{"formula": "GeH2(NiPr2) + H⁺ + 2e⁻ channel in the electron ionization of gas-phase GeH3(NiPr2)", "xc": "r2SCAN-D4//ωB97X-D3(BJ)", "remark": "not checked against measurements", "thermochemical threshold at 0 K [eV]": 16.75}
{"formula": "gas-phase dissociative ionization e⁻ + EtCpH → EtCp + H⁺ + 2 e⁻", "case": "parent molecule: 1-ethylcyclopentadiene", "xc": "r2SCAN-D4//ωB97X-D3(BJ)", "thermochemical threshold at 0 K [eV]": 16.81}